DFT results

r2SCAN+rVV10 run on clean W(110), (cyclopentadienyl)tris(dimethylamido)hafnium adsorbed on a full inhibitor layer of hexafluoroacetylacetone (enol) (bound by Hhfac → C5HO2F6* + ½ H2; 2.0 per nm²), less one molecule per cell,, 1.48 nm² supercell finished: minimum interatomic distance between C of the adsorbed molecule and W of the substrate surface = 2.13 Å, elevation of the precursor's Hf above the highest non-hydrogen atom of the undisturbed layer = 0.0 Å, net molecular charge in the adsorbed state (Bader partitioning) = -0.84 e